Simulation summary

When the point defect Mo_C in silicon carbodiimide nitride (Si2CN4) in #41 is calculated with HSE06 hybrid DFT (remark: less sure for a partly filled d or f shell; the carriers may be the host's own; a charge may not be stable; the host's gap may be too narrow), the transition level ε(3-/2-) measured from the VBM is 4.89 eV and the transition level ε(3-/2-) measured down from the CBM is 0.89 eV. We ran G0W0@r2SCAN + r2SCAN relaxation energies on the point defect Re_Al in zinc-blende aluminium phosphide (remark: spin-orbit coupling matters here, and is left out; less sure for a partly filled d or f shell; not converged with the cell's size; not checked against measurements) and found that its transition level ε(0/+) measured from the VBM is 1.22 eV. When N on O's site in rutile GeO2 in P42/mnm (net spin 0 μB at charge +5 and 1 μB at charge +4, in a metastable form at charge +5) is calculated with HSE06 hybrid DFT (remark: it has rearranged away from the named sites; the same atoms are lower as another defect; an unsure charge correction), the transition level ε(4+/5+) measured from the VBM is 0.02 eV and the transition level ε(4+/5+) measured down from the CBM is 3.75 eV. We ran r2SCAN meta-GGA on Mg on Si's site next to a vacancy of Si in 4H-SiC in P63mc (on the quasi-cubic site of Si and the quasi-cubic site of Si, net spin 0 μB at charge 0 and 1 μB at charge -1, in a metastable form at charge 0) (remark: the same atoms are lower as another defect; may be a broken-symmetry spin state; this method missed its lab check) and found that its transition level ε(-/0) measured from the VBM is 0.42 eV and its transition level ε(-/0) measured down from the CBM is 2.19 eV. We ran HSE06 hybrid DFT on a vanadium substitutional on Te in paratellurite (tellurium dioxide) (remark: less sure for a partly filled d or f shell; the host's gap may be too narrow; this method missed its lab check) and found that its transition level ε(0/+) measured from the VBM is 1.87 eV, its transition level ε(0/+) measured down from the CBM is 2.32 eV, its transition level ε(-/0) measured from the VBM is 2.31 eV, its transition level ε(-/0) measured down from the CBM is 1.89 eV, its transition level ε(3-/-) measured from the VBM is 3.11 eV and its transition level ε(3-/-) measured down from the CBM is 1.09 eV. When Y on Al's site next to interstitial O in alpha-Al2O3 in R-3c (in its lowest form at each charge) is calculated with r2SCAN meta-GGA (remark: not checked against measurements), the transition level ε(0/+) measured from the VBM is 0.60 eV, the pressure dependence of the (+1/0) level above E_V, d(E_T − E_V)/dP is 7 meV/GPa and the shift per unit pressure of the (+1/0) trap depth measured from the conduction band edge, E_C − E_T is 43 meV/GPa. When an interstitial W atom in phosphosilicate glass with P/Si ratio 1/8 (averaged over the lowest-energy site in each cell) is calculated with DD-PBE0 on r2SCAN geometries (remark: not checked against measurements; the glass is a bond-switching model), the transition level ε(0/+) measured from the VBM is 4.62 eV. We ran HISS on Ga on In's site next to a vacancy of In in bixbyite In2O3 in Ia-3 (on the In site with 6 O neighbours at a mean 2.19 Å and the In site with 6 O neighbours at a mean 2.19 Å, net spin 2 μB at charge +1 and 1 μB at charge 0) (remark: the same atoms are lower as another defect; this method missed its lab check) and found that its transition level ε(0/+) measured from the VBM is 1.37 eV and its transition level ε(0/+) measured down from the CBM is 2.17 eV. When NO on S's site in free-standing monolayer 1T-HfS2 is calculated with dielectric-dependent range-separated hybrid r2SCAN (remark: such values missed their lab check), the transition level ε(-/0) measured from the VBM is 1.03 eV, the transition level ε(-/0) measured down from the CBM is 2.02 eV and the ε(0/-1) vs. vacuum is -6.46 eV. When Zr_Mo–H_ad complex in free-standing monolayer 2H-MoSe2 is calculated with HSE06 hybrid DFT (remark: depends on the cell's size; the same atoms are lower as another defect; such values missed their lab check), the transition level ε(0/+) measured from the VBM is -0.16 eV, the transition level ε(0/+) measured down from the CBM is 2.14 eV and the ε(+1/0) vs. vacuum is -5.88 eV. We ran DD-RSH-CAM on As on Se's site in MgZnSe2 in P-4m2 (an ordered alloy) (remark: this method missed its lab check) and found that its transition level ε(3+/4+) measured from the VBM is 0.48 eV, its transition level ε(3+/4+) measured down from the CBM is 3.27 eV, its transition level ε(+/3+) measured from the VBM is 0.64 eV, its transition level ε(+/3+) measured down from the CBM is 3.11 eV, its transition level ε(0/+) measured from the VBM is 0.85 eV and its transition level ε(0/+) measured down from the CBM is 2.90 eV. When Ge on Hf's site in HfZrO4 in Pc (net spin 0 μB at charge 0 and 1 μB at charge -1) is calculated with r2SCAN meta-GGA (remark: one charge is never the lowest (negative U); this method missed its lab check), the transition level ε(-/0) measured from the VBM is 3.33 eV and the transition level ε(-/0) measured down from the CBM is 1.14 eV.